DFT results

Within r²SCAN+rVV10, IrPtO4 [P-3m1] (-1.6% biaxial strain in the (0001) plane) is found to have an atomic volume of 11.3 Å³/atom.

BiSbTe3 [R3m] (+2.25% uniaxial strain along [1-100]) was studied in PET-OMat-S+D3(BJ) (machine-learned potential), where its atomic volume equals 33.1 Å³/atom.